Within r2SCAN+rVV10, TiS₃(001) with an AlInAs₂(100) [zincblende (110)] overlayer is found to have a work of separation per unit area of 0.396 J/m², a minimum interfacial distance of 2.28 angstrom and an interface dipole of -0.873 eV.
BaZrO₃(100) with a TiRu(100) overlayer was studied in r2SCAN+rVV10, where its minimum interfacial distance equals 2.12 angstrom and its interface dipole equals 0.385 eV.
Within r2SCAN+rVV10, AlSb(110) with a BaF₂(110) overlayer is found to have a work of separation per unit area of 0.971 J/m², a minimum interfacial distance of 1.78 angstrom and an interface dipole of -2.83 eV.
Within r2SCAN+rVV10, Fm-3m KCl(100) on I4/mmm BaO2(001) is found to have a work of separation per unit area of 0.294 J/m², a minimum interfacial distance of 2.90 angstrom and an interface dipole of 0.0456 eV.